[r2SCAN meta-GGA] TlPd3O4 (Fm-3m): bulk modulus = 161 GPa